Computed values

At the r²SCAN50 level, ordered Cd0.625Hg0.375S [P3m1] shows a theoretical smallest direct gap of 3.672 eV. At the revM06 level, ordered Sn0.25Si0.125Ge0.625 [Cm] (+3% biaxial (001) strain at constant perpendicular cell length) shows a theoretical smallest direct gap of 1.036 eV. At the HSE06 hybrid DFT level, GaAlAsSb [Pmm2] (under an applied pressure of 3 GPa) shows a theoretical smallest direct gap of 1.109 eV. According to B3LYP, Cu3VS3Se [R3m] (+0.75% uniaxial strain along [11-20]) has a theoretical smallest direct gap of 2.603 eV, an energy relative to the unstrained cell of 0.180 meV/atom and a uniaxial stress, positive in tension of 0.347 GPa. According to DFT-LDA, Ag2Sc2S3Se [C2] (+1% biaxial strain parallel to (001)) has a theoretical smallest direct gap of 1.958 eV. At the WC level, BaAg2SiSTe3 [Cm] shows a theoretical smallest direct gap of 0.826 eV. According to evGW0@PBEsol, tantalum nitride (TaN) [I4_1md] (+1.6% biaxial strain parallel to (001)) has a theoretical smallest direct gap of 1.101 eV. According to HSE03, BeCu2SiS4 [I-42m] has a theoretical smallest direct gap of 2.626 eV.